Calculated properties

gas-phase reaction C6H5NH2 + Si(NH2)(OSiH3)3 → NH3 + Si(OSiH3)3(NHC6H5), second reactant: a molecular model of an amino group on oxide; surface modeled: silicon oxynitride by r2SCAN-D4//ωB97X-D3(BJ) (remark: not checked against measurements) → heat of reaction ΔH at 298 K -7.7 kJ mol⁻¹
self-trapped holes (a peroxide at charge +2) in amorphous In-Zn oxide (In:Zn = 2:1), on atoms within a few Å of an O site at the top of the valence band, originally bonded to Zn at 1.89 Å, Zn at 1.90 Å, Zn at 1.94 Å, Zn at 2.02 Å, Fermi level at the conduction band minimum, against the perfect film by DD-PBE0 (remark: a learned potential made the glass; not checked against measurements, and a related check on crystals missed; a single hole may be bound too weakly; one site in one model; includes a lasting rearrangement of the glass; a lower form of another sort isn't counted) → ΔE<sub>f</sub> (charge +1) 1.98 eV
otherwise H-covered Si(110), reaction GeH3C4H9(g) → GeH2C4H9* + H* (dissociative adsorption) at two bonded surface atoms (bare Si and bare Si), 1.25 nm² cell by HSE06-D3(BJ)//r2SCAN+rVV10 with a ωB97M-V cluster correction (remark: not checked against measurements; other bonds change too; the product isn't quite the equation's) → reaction energy with the separated reactants as the zero of energy, to the product -1.30 eV
monoclinic HfO<sub>2</sub> (P2<sub>1</sub>/c), point defect Re<sub>Hf</sub>, net spin 1 μB at charge -4 and 0 μB at charge -5 by HSE06 (remark: an unsure charge correction; the host also self-traps holes; such values missed their lab check) → PL FWHM (0 K, hole capture, initial charge -5) 0.47 eV